When tungsten on the titanium site in tetragonal perovskite BaTiO3 (1 out of 8) is calculated with revM06, the calculated maximum bandgap in the neighbourhood of the Fermi energy is 3.756 eV and the calculated energy of the lowest unoccupied state relative to the highest occupied state is 0.000 eV. As measured, undoped BaTiO3 (tetragonal, P4mm) has a band gap of 3.26 eV (298 K). When LaRhGa [P4/nmm] is calculated with WC (remark: doubtful: it includes the strain energy of another functional's geometry), the formation energy per atom is -0.7 eV atom⁻¹. We ran PBEsol on a neutral Pd-on-Ca antisite (10-fold site) in Ca3Pd2 [R-3] (30-atom cell) and found that its mean density of states in a window of roughly ±0.4 eV centred on EF is 0.437 states/eV per atom. When rhenium on the palladium site in Pd2In3 [P-3m1] (1 out of 12) is calculated with r²SCAN+SOC (remark: doubtful), the mean density of states in a window of roughly ±0.4 eV centred on EF is 0.327 states/eV per atom. We ran r²SCAN on a neutral rhodium-site vacancy in RhAuCuZn [F-43m] (supercell size: 32 atoms, reference: pure elements) and found that its defect formation enthalpy ΔHf is 0.8 eV. We ran HSE06 on GdPt2In (10-10) [P63/mmc] (3.9 Å thick film) (remark: doubtful) and found that its electron spin polarization in an energy window around EF is 9.31 %. When the (11-20) surface of PbMn2Cl6 [P-31m] (9.7 Å film) is calculated with r²SCAN, the electron affinity is 3.7 eV. When Co3Al2B2 (100) [Cmmm] (5.8 Å thick film) is calculated with PBEsol (remark: doubtful: the cells may differ in a second way, such as a distortion that only some of them made, so their differences needn't come from the stated change), the mean density of states in a window of roughly ±0.2 eV centred on EF is 0.757 states/eV per atom and the electron spin polarization in an energy window around EF is -21.96 %.